First-principles data

SrIn2O4 (space group Pnma) / HSE06 / enthalpy of formation -2.01 eV/atom
tetragonal GeSiC2 (space group P-4m2) / WC / volume 11.1 A^3/atom
tetragonal BaMgAsBr (space group P4/nmm) / PBEsol / lowest optical phonon frequency at Γ (imaginary shown as negative) 47.14 cm⁻¹ / mean electronic dielectric constant ε∞ 7.322 / long-wavelength index of refraction (isotropic average) 2.706
cubic HfRuFe4 (space group F-43m) / AM05 / net spin moment 1.66 μ_B/atom